Simulation summary

Crystal & Space group & Theory & Remark & Energy relative to the ordered Pmmn structure [meV/atom] \\
\hline
HfNbC$_{2}$ & Fmmm & RPBE & doubtful: it includes the strain energy of another functional's geometry & -2.592 \\